Simulation summary

When Mn substituting for Al at the (112)[1-10] symmetric tilt grain boundary in θ-CuAl2 (substituting on the most open Al site, one solute atom per 0.83 nm²) is calculated with r²SCAN (remark: not checked against measurements), the bulk-to-segregation-site energy difference for the solute, substitutional in bulk CuAl2 as reference (negative = exothermic segregation) is -0.15 eV.